Simulation summary

Crystal	Symmetry	Case	Theory	Lowest optical phonon frequency at Γ (imaginary shown as negative) [cm-1]
1T-PdSe$_2$	P$\bar{3}$m1, trigonal	+2% uniaxial strain along [0001]	HSE06	151.8